α-Al₂O₃ (0001) (hydroxylated, bridging OH: 15.3 nm⁻²), Al atom (bonded to 3 H and N, and to O of the surface) of intact adsorbed AlH3(NMe3), at a coverage of 0.73/nm² by r²SCAN ΔSCF on r²SCAN+rVV10 geometries (remark: not checked against measurements) => core-level Al 2p3/2 binding-energy shift (relative to Al bonded to 3 H and N in gaseous AlH3(NMe3)) -1.08 eV, initial-state part of the Al 2p3/2 shift (relative to Al bonded to 3 H and N in gaseous AlH3(NMe3)) 0.07 eV, final-state (screening) part of the Al 2p3/2 shift (relative to Al bonded to 3 H and N in gaseous AlH3(NMe3)) -1.15 eV